## (001)-oriented orthorhombic Sc$_{6}$FeZn$_{5}$ surface in Immm, 13.7 Å thick
r²SCAN results
vacuum work function: 3.8 eV

## (11$\bar{2}$0)-oriented trigonal ScHf$_{3}$C$_{2}$S$_{2}$ surface in P3m1, 8.4 Å thick
r2SCAN+D3(BJ)-ATM+SOC results
vacuum work function: 3.4 eV

## rhombohedral Hf$_{2}$TiTe$_{6}$ in R$\bar{3}$, two-dimensional crystal, 2L
rMS-RPBEl results
remark: doubtful
vacuum work function: 4.7 eV

## (100)-oriented tetragonal PtNi$_{8}$ surface in I4/mmm, 11.2 Å thick
HSEsol results
remark: doubtful: the cells may be in different spin or electronic states, so their differences needn't come from the stated change
vacuum work function: 4.2 eV

## WRh, (110)-oriented slab, roughly 8 Å in thickness, corresponding to a {100} face of the cubic parent
r²SCAN results
vacuum work function: 4.7 eV

## (100)-oriented tetragonal ScHf$_{2}$Si$_{2}$ surface in P4/mbm, 10.5 Å thick
r²SCAN results
vacuum work function: 3.7 eV

## Li, (0001)-oriented slab, approximately 15 Å thick
HSE06 results
vacuum work function: 3.2 eV

## (100)-oriented tetragonal CoNi$_{2}$Zn surface in I4/mmm, 7.1 Å thick
r²SCAN results
vacuum work function: 4.7 eV

## (110)-oriented tetragonal WCo$_{3}$Al$_{2}$ surface in P4/mmm, 5.8 Å thick
HSE06 results
vacuum work function: 4.7 eV

## NbMn$_{2}$S$_{6}$, As substitutional on S (AsS) (next to 1 Mn and 2 Nb) in a sheet, substitution level 1/18
MS-B86bl results
vacuum work function: 5.3 eV

## Fe$_{7}$Ni$_{2}$, (0001)-oriented slab, roughly 7 Å in thickness, corresponding to a {111} face of the cubic parent
HISS results
remark: doubtful
vacuum work function: 3.8 eV

## Au$_{2}$Ag$_{3}$Zn$_{6}$, (001)-oriented slab, slab thickness of about 10 Å, indexed in the ordered cell, Au atoms nearest the surface replaced with Pt
HISS results
vacuum work function: 4.7 eV

## (100)-oriented monoclinic Ti$_{2}$TaW$_{2}$Mo$_{4}$ surface in C2/m, 12.7 Å thick
GAM results
vacuum work function: 4.0 eV

## (110)-oriented tetragonal VNi$_{2}$Ga surface in P4/mmm, 5.6 Å thick
r²SCAN results
vacuum work function: 4.6 eV

## HfTiSe4 in C2/m, sheet, 2 layers
optPBE-vdW results
vacuum work function: 5.6 eV

## (001)-oriented orthorhombic CaNiSi$_{2}$ surface in Cmcm, 3.9 Å thick
GGA-PBEsol results
vacuum work function: 3.7 eV

## (10$\bar{1}$0)-oriented trigonal Zr$_{2}$Ni$_{4}$ZnAl surface in P$\bar{3}$m1, 3.5 Å thick
r²SCAN results
vacuum work function: 3.6 eV

## (001)-oriented orthorhombic Ta$_{3}$W$_{2}$C$_{5}$ surface in Immm, 15.5 Å thick
r2SCAN+SOC results
vacuum work function: 4.5 eV

## SrAu4ZnIn in I-4m2, (100) surface, 10.6 Å film
HSE06 results
vacuum work function: 4.5 eV

## MnS2, sheet
LDA results
vacuum work function: 5.8 eV

## hexagonal NbTe$_{2}$ in P6$_{3}$/mmc, two-dimensional crystal, 3L
OFR2 results
vacuum work function: 4.6 eV

## (11$\bar{2}$0)-oriented rhombohedral Co$_{2}$Sb$_{3}$ surface in R$\bar{3}$c, 9.6 Å thick
r²SCAN results
vacuum work function: 4.7 eV

## ScBiSb$_{2}$Se$_{6}$, neutral Sb monovacancy (VSb) (3-fold site) in a sheet, 20 atoms per supercell
r²SCAN results
remark: doubtful
vacuum work function: 6.0 eV

## (0001)-oriented hexagonal IrZn$_{2}$Ge surface in P6$_{3}$/mmc, 16.4 Å thick
HISS results
vacuum work function: 3.9 eV